Computed values

Calculations on Ir(cyclo[CCHCHCHCH])* on Ir(100) with r²SCAN+rVV10//rev-vdW-DF2 (remark: the same calculation in rev-vdW-DF2 missed its lab check; an adsorbate's ring lies on the surface, and has nearly left its metal) yield a formation energy (against Ir(s), CH4(g) and H2(g)) of 5.16 eV.

With optB88-vdW//rev-vdW-DF2, we obtain for SiH3 adsorbed on Si-terminated Mo3Si(110) precovered with 3.7 N(CH3)2 per nm² (1.35 nm² cell) (remark: the same calculation in rev-vdW-DF2 missed its lab check on clean surfaces; the layer rearranges into a higher form than its reference, and a lower one may exist; the search may have missed a lower arrangement of the layer) a formation energy (against SiH4(g) and H2(g)) of -0.54 eV and a change in adsorption energy from the clean surface (positive if weaker) of 0.44 eV.

With optB88-vdW//rev-vdW-DF2, we obtain for CH3C(CH)CH3 on Si-terminated Mo5Si3(110) (remark: the same calculation in rev-vdW-DF2 missed its lab check) a formation energy (against CH4(g) and H2(g)) of 2.63 eV.